Calculated properties

Crystal & Symmetry & Case & experimental value & Theory & Remark & Result \\
\hline
Ta-W-Mo compound TaW₂Mo₅ & P4₂/mmc, no. 131 & - & - & DFT (PBEsol) & - & computed band gap E_g 0.00 eV \\
TiAl3-type Pd₃In & I4/mmm, no. 139 & -3% biaxial strain in the (001) plane, other dimensions held & - & r2SCAN meta-GGA & - & electronic density of states near the Fermi level (within about 0.2 eV) 0.402 states/eV per atom; average Fermi velocity 6.656 10⁵ m/s; elastic strain energy 33.48 meV atom⁻¹; mean in-plane stress σ_∥ (positive = tensile) -12.07 GPa \\
GaAlB2As4 & Amm2 & - & - & HSE06 hybrid DFT & - & computed band gap E_g 1.37 eV \\
beta-RbCuC₂ & - & - & - & r2SCAN+D3(BJ) & - & hole effective mass (harmonic mean over directions) 0.986 mₑ \\
vanadium tungsten silicide V₆WSi & Pm-3, no. 200 & - & - & optB88-vdW & - & ΔH_f -0.18 eV per atom \\
TaSe5 & Cmcm & -1% biaxial strain in the (100) plane & - & HSE06+D3(BJ) & - & cell volume per atom 22.6 Å³/atom \\
hafnium zirconium titanium nitride Hf₂ZrTiN₄ & C2/m, no. 12 & +1.5% biaxial strain in the (100) plane & - & r2SCAN meta-GGA & - & length of lattice vector a 10.38 Å; b-axis lattice constant 3.217 Å; unit-cell parameter c 5.574 Å; crystallographic density D_x 10.01 g cm⁻³; avg. NN distance r_NN 2.215 Å; distance from titanium to the closest atom in its first coordination shell 2.246 Å \\
KLaZrSnO₆ & I-4, no. 82 & +2% biaxial strain in the (110) plane, other dimensions held & - & DFT (PBEsol) & doubtful & m_e* 0.65 mₑ \\
rock-salt YN & Fm-3m, no. 225 & - & formation enthalpy = -301 kJ/mol (298 K) & MACE-MPA-0 (machine-learned potential) & - & ΔH_f -1.75 eV per atom \\
Zn₂SiO₄-II & - & at 2.5 GPa & Zn2SiO4 (willemite, R-3) at ambient pressure: band gap = 5.4 eV & HLE17 & - & computed band gap E_g 4.20 eV \\
wurtz-kesterite Ag₂ZnSiS₄ & - & - & - & DFT-LDA & doubtful: it includes the strain energy of another functional's geometry & ΔH_f -0.56 eV per atom \\
TiMn2Ga & P4/mmm & - & - & WC & - & magnetization M 0.73 Bohr magnetons per atom \\
RbTaF6 & R-3m & - & - & DFT (PBEsol) & - & cell volume per atom 18.1 Å³/atom \\
InB₂NSb₂ & P3m1, no. 156 & - & - & HSE06 hybrid DFT & - & electronic density of states near the Fermi level (within about 0.2 eV) 0.056 states/eV per atom; G_Hill 67.89 GPa; aggregate Young's modulus Y (VRH) 167.3 GPa; elastic stiffness c11 215.2 GPa; elastic stiffness c12 57.75 GPa; elastic stiffness c13 38.45 GPa \\
Co3AlS4 & I-42m & - & - & MACE-MPA-0 (machine-learned potential) & - & G_Hill 19.52 GPa; aggregate Young's modulus Y (VRH) 53.41 GPa; elastic stiffness c11 84.89 GPa; elastic stiffness c12 59.77 GPa; elastic stiffness c13 57.22 GPa; elastic stiffness c33 91.09 GPa \\
Bi₂Al₂Te₃S₃ & Pm, no. 6 & - & - & rVV10 & - & cell volume per atom 27.7 Å³/atom \\
thallium tungsten bromide Tl₂WBr₆ & Fm-3m, no. 225 & -3% biaxial strain in the (111) plane & - & r2SCAN+SOC & - & electronic density of states near the Fermi level (within about 0.2 eV) 0.932 states/eV per atom; elastic strain energy 7.705 meV atom⁻¹; mean in-plane stress σ_∥ (positive = tensile) -1.491 GPa \\
V-Ru-Co compound VRuCo₂ & P4/mmm, no. 123 & - & - & RPA@PBEsol & doubtful: it includes the strain energy of another functional's geometry & ΔH_f -0.08 eV per atom \\
Al-Ni compound Al₅Ni₄ & I4/mmm, no. 139 & - & - & MEAM (force field) & - & cell volume per atom 12.8 Å³/atom \\
Fe-Pt compound Fe₉Pt & P-6m2, no. 187 & on the lattice of Ru9Pt & - & optB88-vdW & - & magnetization M 2.41 Bohr magnetons per atom \\
SnH₃Br & Cmc2₁, no. 36 & - & - & rVV10 & - & cell volume per atom 18.9 Å³/atom \\
Ga2AlP3 & Cm & at 2 GPa & - & DFT (PBEsol) & - & cell volume per atom 19.8 Å³/atom \\
Ge₂H₇N₃O₂ & P-1, no. 2 & - & - & rVV10 & - & cell volume per atom 10.8 Å³/atom \\
Ru-Zn-Sn compound Ru₃ZnSn₂ & P4/mmm, no. 123 & at 9 GPa & - & r2SCAN meta-GGA & - & electronic density of states near the Fermi level (within about 0.2 eV) 0.654 states/eV per atom \\
vanadium nickel silicide VNiSi & Pnma, no. 62 & - & - & r2SCAN meta-GGA & - & ΔH_f -0.60 eV per atom \\
AlPGeS & P3m1, no. 156 & - & - & LDA (VWN) & - & computed E_g (direct) 1.610 eV \\
BeAg₂SnTe₃S & P1, no. 1 & - & - & HSE06 hybrid DFT & - & length of lattice vector a 6.134 Å; b-axis lattice constant 6.272 Å; unit-cell parameter c 7.174 Å; crystallographic density D_x 5.663 g cm⁻³; avg. NN distance r_NN 2.402 Å \\
Sc2CrAuC & Cmmm & spins 120° spiral & - & DFT (PBEsol) & - & magnetization M 0.00 Bohr magnetons per atom \\
FePd2Ni & P2/m & - & - & vdW-DF-C09 & - & electronic density of states near the Fermi level (within about 0.2 eV) 0.988 states/eV per atom; average Fermi velocity 2.978 10⁵ m/s; spin polarisation in the vicinity of the Fermi level -70.29 %; G_Hill 82.05 GPa; aggregate Young's modulus Y (VRH) 217.9 GPa; largest local spin magnetic moment μ_spin 2.986 μB \\
Mg6TiSe8 & Fm-3m & - & - & PBEsol+U & - & incompressibility 56 GPa \\
copper aluminum telluride CuAlTe₂ & Pmm2, no. 25 & - & - & MACE-MPA-0 (machine-learned potential) & - & cell volume per atom 28.3 Å³/atom \\
monoclinic As₂Te₃ & - & -0.8% biaxial strain in the (100) plane & - & rev-vdW-DF2 & - & elastic strain energy 0.958 meV atom⁻¹; mean in-plane stress σ_∥ (positive = tensile) -0.657 GPa \\